Calculations on the gas-phase reaction RuO3 → RuO + O2 with PBE0-D3(BJ) yield a magnitude of the transition state's imaginary frequency of 555 cm-1, a shortest Ru-O distance in the transition state (breaking bond) of 1.836 Å, a longest Ru-O distance in the transition state (breaking bond) of 1.843 Å and a O-O distance in the transition state (forming bond) of 1.861 Å.
With PBEsol on r²SCAN geometries, we obtain for vacancy-mediated silver diffusion in TiC (titanium carbide) [Fm-3m, no. 225] (on Ti's site, paired with a vacancy of Ti) (remark: not checked against measurements; a lower path may be missing; activation energies built on it missed their lab check) a migration barrier (in all three dimensions) of 5.88 eV and a top of the highest hop in which the guest moves (above the lowest guest-vacancy pair) of 5.88 eV.
Calculations on thiophene adsorbed on bare Mo(110) (1.12 nm² cell) with r²SCAN+rVV10 yield a change in the cell's dipole moment on adsorption (positive if its positive end points outward) of 0.38 e Å, a change in work function on adsorption of -0.65 eV, a zero-point correction to the adsorption energy of -0.07 eV and a harmonic entropy of adsorption (250 °C, 1 bar) of -184 J/(mol K).
With LDA on r²SCAN geometries, we obtain for slip by [0001] on (10-10) in GaAs [P63mc] (between atomic planes 2.31 Å apart) (remark: not checked against measurements; the true top may lie between two points) a unstable stacking fault energy (relaxed only along the normal) of 1346 mJ/m².
Calculations on NH2N(a) → NHN(a) + H(a) on the Cu(111) facet with harmonic transition-state theory on r²SCAN+rVV10//rev-vdW-DF2 (remark: the same calculation in rev-vdW-DF2 missed its lab check on barriers) yield a log10 of the forward rate constant in s⁻¹ (200 °C) of 1.3, a log10 of the forward rate constant in s⁻¹ (300 °C) of 3.3, a log10 of the forward rate constant in s⁻¹ (400 °C) of 4.7 and a log10 of the backward rate constant in s⁻¹ (300 °C, per site at unit coverages) of 5.8.
Calculations on a neutral Ti atom interacting with a neutral Os atom in vacuum (lowest electronic state found, relative to the separate atoms) with scalar-relativistic PBE0 (remark: not checked against measurements; lacks spin-orbit coupling, which matters here) yield an interaction energy (1 Å apart) of 126.3 eV, an interaction energy (1.1 Å apart) of 73.06 eV, an interaction energy (1.2 Å apart) of 40.71 eV, an interaction energy (1.3 Å apart) of 20.95 eV, an interaction energy (1.4 Å apart) of 9.114 eV and an interaction energy (1.5 Å apart) of 2.259 eV.
With PBEsol, we obtain for wurtzite Al0.67Sc0.33N with Lu on 4.17% of the cation sites (stress-free, one quasi-random Al30Sc16Lu2N48 cell, uniform polarization reversal through the layered hexagonal structure) (remark: the same calculation in r2SCAN+rVV10 missed its lab check; real films switch at far lower fields) an intrinsic coercive field from the path's steepest slope (forward) of 8.1 MV/cm and an intrinsic coercive field from the path's steepest slope (backward) of 8.5 MV/cm.
With LC-ωPBE-D3(BJ)/SMD//B3LYP-D4, we obtain for the aqueous cleavage of the Hf-O bond of Hf(OH)3-OZr(OH)3 (a cluster model of doped or mixed HfO2) by H3PO4 (3 further explicit waters, etchant at 1 mol/L, a path on which the metal first binds the new group) (remark: this method missed its lab check; includes the metal's uptake of water; the metal may hold too few waters; forms with a further bridge, which can be much lower, were left out) a Gibbs energy of the reactant complex relative to the separated reactants (25 °C) of -64.9 kJ/mol, a Gibbs energy of the first transition state relative to the separated reactants (Hf-O forms, 25 °C) of -60.1 kJ/mol, a Gibbs energy of the first intermediate relative to the separated reactants (with the bond whole and a new group other than water on the metal, 25 °C) of -124.4 kJ/mol, a Gibbs energy of the second transition state relative to the separated reactants (H transfer, 25 °C) of -101.9 kJ/mol, a Gibbs energy of the second intermediate relative to the separated reactants (with the bond whole and a new group other than water on the metal, 25 °C) of -129.8 kJ/mol and a Gibbs energy of the third transition state relative to the separated reactants (Hf-O forms, 25 °C) of -119.9 kJ/mol.